V5Si3 (No. 140); DFT-r2SCAN; energy given off on taking up solid Mg: 0.00 eV per Mg atom; mass that the first step takes up as Mg: 0.0 %
La8RhGe5 (No. 82); DFT-r2SCAN (remark: the crystal is unstable); energy given off on taking up solid Mg: 0.95 eV per Mg atom
ZrGeSb (No. 129); r²SCAN+rVV10; energy given off on taking up solid Mg: 0.66 eV per Mg atom; mass that the first step takes up as Mg: 12.8 %
zinc-blende ZnSe (F-43m); r²SCAN+rVV10; energy given off on taking up solid Mg: 1.29 eV per Mg atom; mass that the first step takes up as Mg: 16.8 %